Within PBEsol on rescaled r²SCAN geometries, a self-supporting film (orientation (110), thickness 0.68 nm) of tetragonal WSi2 (space group I4/mmm) (slab of 3 atomic layers, ordered O adlayer (5.6 atoms/nm²) on the top surface) (remark: this method missed its lab check on elements' work functions) is found to have an average work function of the top and bottom surfaces of 4.69 eV.
A self-supporting film (orientation (100), thickness 1.21 nm) of tetragonal TaAs (space group I41md) (7-layer slab) was studied in RPBE on rescaled r²SCAN geometries (remark: this method missed its lab check on elements' work functions), where its WF equals 4.55 eV.
Mo(110) slab with a CN adsorbate layer (slab area 1.12 × 10⁻¹⁴ cm² per cell) was studied in rev-vdW-DF2, where its Φ(θ = 0.9 nm⁻²) equals 4.91 eV, its q_Bader per adsorbate (average, 0.9 nm⁻²) equals -1.36 e, its Φ(θ = 1.8 nm⁻²) equals 4.96 eV, its q_Bader per adsorbate (average, 1.8 nm⁻²) equals -1.37 e, its Φ(θ = 2.7 nm⁻²) equals 5.00 eV and its q_Bader per adsorbate (average, 2.7 nm⁻²) equals -1.33 e.
Within rev-vdW-DF2, CH3CH(CH2)CH3 adlayer on the Al/Ni-terminated NiAl(110) surface (slab area 0.94 × 10⁻¹⁴ cm² per cell) (remark: at best metastable in rev-vdW-DF2; a forced packing, past saturation) is found to have a Φ(θ = 8.5 nm⁻²) of 4.02 eV and a q_Bader per adsorbate (average, 8.5 nm⁻²) of -0.60 e.
OH adlayer on the Al/Co-terminated CoAl(110) surface (slab area 0.91 × 10⁻¹⁴ cm² per cell) was studied in rev-vdW-DF2 (remark: lies above a mixture of thinner and denser layers in rev-vdW-DF2), where its Φ(θ = 6.6 nm⁻²) equals 2.69 eV, its q_Bader per adsorbate (average, 6.6 nm⁻²) equals -0.87 e, its Φ(θ = 8.8 nm⁻²) equals 2.35 eV and its q_Bader per adsorbate (average, 8.8 nm⁻²) equals -0.88 e.
Au grown pseudomorphically on monolayer WS2 (3 ML film) was studied in r²SCAN+rVV10, where its work function (WF) equals 4.81 eV, its min. distance, first deposited layer to substrate sulfur atoms equals 2.45 Å, its mean Bader charge per first-layer atom equals 0.02 e, its top-layer spin magnetic moment per atom (Hirshfeld, absolute value) equals 0.00 μB and its d-band centre of the outermost atomic layer, referenced to the Fermi energy equals -3.46 eV.
Within rev-vdW-DF2, Ru adatoms on Ru(10-11) (slab area 0.93 × 10⁻¹⁴ cm² per cell) (remark: lies above a mixture of thinner and denser layers in rev-vdW-DF2) is found to have a Φ(θ = 4.3 nm⁻²) of 4.52 eV, a q_Bader per adsorbate (average, 4.3 nm⁻²) of -0.07 e, a Φ(θ = 7.6 nm⁻²) of 4.43 eV, a q_Bader per adsorbate (average, 7.6 nm⁻²) of -0.08 e, a Φ(θ = 9.7 nm⁻²) of 4.91 eV and a q_Bader per adsorbate (average, 9.7 nm⁻²) of -0.05 e.
Within rev-vdW-DF2, the Si-terminated ZrSi2(021) surface with an adsorbed layer of atomic oxygen (lattice constants c < a < b) (slab area 0.92 × 10⁻¹⁴ cm² per cell) (remark: the surface itself rearranges; lies above a mixture of thinner and denser layers in rev-vdW-DF2) is found to have a Φ(θ = 13.1 nm⁻²) of 5.27 eV and a q_Bader per adsorbate (average, 13.1 nm⁻²) of -1.50 e.
A self-supporting film (orientation (110), thickness 0.64 nm) of cubic IrAl (space group Pm-3m) (slab of 3 atomic layers, ordered N adlayer (7.9 atoms/nm²) on the top surface) was studied in RPBE on rescaled r²SCAN geometries (remark: this method missed its lab check on elements' work functions), where its average work function of the top and bottom surfaces equals 5.33 eV.
A self-supporting film (orientation (110), thickness 2.35 nm) of cubic Nb (space group Im-3m) (10-layer slab) was studied in r²SCAN (remark: this method missed its lab check on elements' work functions), where its WF equals 4.57 eV.
An unsupported Ø 0.56 nm nanowire with [100] axial orientation, made of tetragonal MoSi2 (space group I4/mmm) (6-atom Mo2Si4 repeat unit) was studied in RPBE on rescaled r²SCAN geometries (remark: this method missed its lab check on elements' work functions; partly reconstructed from the ideal cut; counted from a Fermi level inside its gap), where its WF equals 4.17 eV.
An unsupported Ø 1.72 nm nanowire with [001] axial orientation, made of tetragonal CuAl2 (space group I4/mcm) (78-atom Al52Cu26 repeat unit) was studied in r²SCAN (remark: this method missed its lab check on elements' work functions), where its WF equals 4.45 eV.
Within rev-vdW-DF2, CH3O adlayer on the Ni/Si-terminated NiSi(111) surface (slab area 1.16 × 10⁻¹⁴ cm² per cell) (remark: the surface itself rearranges; may be far too high, as forms that rebuild the surface were set aside) is found to have a Φ(θ = 11.2 nm⁻²) of 2.89 eV and a q_Bader per adsorbate (average, 11.2 nm⁻²) of -0.81 e.
Nb grown pseudomorphically on Ir(111) (2 ML film) was studied in r²SCAN+rVV10, where its work function (WF) equals 5.27 eV, its min. distance, first deposited layer to substrate iridium atoms equals 2.75 Å, its mean Bader charge per first-layer atom equals 0.49 e, its top-layer spin magnetic moment per atom (Hirshfeld, absolute value) equals 0.00 μB and its d-band centre of the outermost atomic layer, referenced to the Fermi energy equals 0.87 eV.
an adsorbed layer of CHC on Si-terminated MnP-type RhSi(011), indexed with b < a < c (slab area 1.58 × 10⁻¹⁴ cm² per cell) was studied in rev-vdW-DF2 (remark: the surface itself rearranges), where its Φ(θ = 6.3 nm⁻²) equals 4.22 eV, its q_Bader per adsorbate (average, 6.3 nm⁻²) equals -0.99 e, its Φ(θ = 10.7 nm⁻²) equals 3.77 eV and its q_Bader per adsorbate (average, 10.7 nm⁻²) equals -0.93 e.
Within rev-vdW-DF2, a layer of adsorbed NH2 on the Al-terminated γ-TiAl(110) slab (slab area 1.37 × 10⁻¹⁴ cm² per cell) is found to have a Φ(θ = 0.7 nm⁻²) of 3.96 eV, a q_Bader per adsorbate (average, 0.7 nm⁻²) of -0.90 e, a Φ(θ = 2.9 nm⁻²) of 3.25 eV, a q_Bader per adsorbate (average, 2.9 nm⁻²) of -0.90 e, a Φ(θ = 4.4 nm⁻²) of 2.93 eV and a q_Bader per adsorbate (average, 4.4 nm⁻²) of -0.90 e.
Within r²SCAN+rVV10, Mo grown pseudomorphically on Al(110) (1 ML film) is found to have a work function (WF) of 4.22 eV, a min. distance, first deposited layer to substrate aluminum atoms of 2.56 Å, a top-layer spin magnetic moment per atom (Hirshfeld, absolute value) of 1.23 μB and a d-band centre of the outermost atomic layer, referenced to the Fermi energy of -0.12 eV.
Within r²SCAN+rVV10, one Ni adatom on unsupported graphene with a hexagonal hexavacancy, one whole carbon ring taken out (adsorption site, 66-atom periodic sheet) is found to have an adatom-side work function of 4.92 eV.
Within r²SCAN+rVV10, Ag grown pseudomorphically on Rh(111) (2 ML film) (remark: the slab's magnetism may be an artefact) is found to have a work function (WF) of 4.78 eV, a min. distance, first deposited layer to substrate rhodium atoms of 2.84 Å, a mean Bader charge per first-layer atom of 0.04 e, a top-layer spin magnetic moment per atom (Hirshfeld, absolute value) of 0.00 μB and a d-band centre of the outermost atomic layer, referenced to the Fermi energy of -4.66 eV.
single W atom on free-standing graphene with a six-atom vacancy (one ring removed) whose 6 edge atoms are substituted by O (adsorption site, 66-atom periodic sheet) was studied in r²SCAN+rVV10, where its adatom-side work function equals 3.78 eV.
Within PBEsol on rescaled r²SCAN geometries, a free-standing 0.96 nm thick (100) film of Ir (space group Fm-3m) (5 atomic layers) (remark: this method missed its lab check on elements' work functions) is found to have a WF of 5.72 eV.
a layer of adsorbed F atoms on Si/Ti-terminated C54 TiSi2(131) (lattice parameters a < b < c) (slab area 1.11 × 10⁻¹⁴ cm² per cell) was studied in rev-vdW-DF2, where its Φ(θ = 7.2 nm⁻²) equals 6.28 eV, its q_Bader per adsorbate (average, 7.2 nm⁻²) equals -0.75 e, its Φ(θ = 9.0 nm⁻²) equals 6.46 eV, its q_Bader per adsorbate (average, 9.0 nm⁻²) equals -0.76 e, its Φ(θ = 10.9 nm⁻²) equals 6.56 eV and its q_Bader per adsorbate (average, 10.9 nm⁻²) equals -0.77 e.
A full inhibitor layer of pivalic acid (bound by tBuCOOH → C5H9O2* + ½ H2) on pristine TiN(100) (1.78 nm² supercell, coverage of 3.9 molecules/nm²) was studied in r²SCAN+rVV10 (remark: its electronic state is in doubt), where its E_vac − EF equals 3.09 eV.
Within rev-vdW-DF2, H adlayer on PtSi(011) with Si termination, indexed with b < a < c (slab area 1.58 × 10⁻¹⁴ cm² per cell) is found to have a Φ(θ = 0.6 nm⁻²) of 5.04 eV, a q_Bader per adsorbate (average, 0.6 nm⁻²) of -0.61 e, a Φ(θ = 2.5 nm⁻²) of 4.96 eV, a q_Bader per adsorbate (average, 2.5 nm⁻²) of -0.61 e, a Φ(θ = 5.1 nm⁻²) of 4.92 eV and a q_Bader per adsorbate (average, 5.1 nm⁻²) of -0.61 e.
An unsupported Ø 0.49 nm nanowire with [110] axial orientation, made of cubic RuAl (space group Pm-3m) (6-atom Al3Ru3 repeat unit) was studied in RPBE on rescaled r²SCAN geometries (remark: this method missed its lab check on elements' work functions; partly reconstructed from the ideal cut), where its WF equals 4.04 eV.
An unsupported Ø 1.2 nm nanowire with [100] axial orientation, made of cubic PtAl (space group P213) (38-atom Al19Pt19 repeat unit) was studied in r²SCAN (remark: this method missed its lab check on elements' work functions), where its WF equals 4.77 eV.
Within rev-vdW-DF2, CHC adlayer on the Co/Si-terminated CoSi2(110) surface (slab area 1.21 × 10⁻¹⁴ cm² per cell) is found to have a Φ(θ = 0.8 nm⁻²) of 4.89 eV, a q_Bader per adsorbate (average, 0.8 nm⁻²) of -1.50 e, a Φ(θ = 3.3 nm⁻²) of 4.35 eV, a q_Bader per adsorbate (average, 3.3 nm⁻²) of -1.52 e, a Φ(θ = 4.9 nm⁻²) of 4.16 eV and a q_Bader per adsorbate (average, 4.9 nm⁻²) of -1.32 e.
Within r²SCAN+rVV10, an inhibitor layer of HCOOH (bound by HCOOH → CHO2* + ½ H2) on bare Cu(111) (1.48 nm² cell, 0.7 molecules per nm²) is found to have an E_vac − EF of 4.82 eV.
Within rev-vdW-DF2, an adlayer of TaCp on Al-terminated Al3Ta(110) (slab area 1.4 × 10⁻¹⁴ cm² per cell) (remark: lies above a mixture of thinner and denser layers in rev-vdW-DF2) is found to have a Φ(θ = 2.2 nm⁻²) of 3.69 eV, a q_Bader per adsorbate (average, 2.2 nm⁻²) of -0.31 e, a Φ(θ = 3.6 nm⁻²) of 3.66 eV and a q_Bader per adsorbate (average, 3.6 nm⁻²) of -0.26 e.
H-covered W(110) at a coverage of 21.2 H atoms/nm², starting from the clean surface (periodic surface cell, 0.85 nm² in area) was studied in RPBE//r²SCAN+rVV10 (remark: r2SCAN+rVV10 missed its lab check on level shifts), where its φ equals 4.61 eV and its Φ(modified) − Φ(unmodified) equals -0.04 eV.
Within r²SCAN+rVV10, Nb grown pseudomorphically on Ag(111) (2 ML film) is found to have a work function (WF) of 4.71 eV, a min. distance, first deposited layer to substrate silver atoms of 2.96 Å, a mean Bader charge per first-layer atom of 0.27 e, a top-layer spin magnetic moment per atom (Hirshfeld, absolute value) of 0.00 μB and a d-band centre of the outermost atomic layer, referenced to the Fermi energy of 0.86 eV.
Within r²SCAN+rVV10, a lone palladium (Pd) atom on free-standing pristine graphene, lattice stretched 4% in both in-plane directions (adsorption site, 72-atom periodic sheet) is found to have an adatom-side work function of 4.23 eV.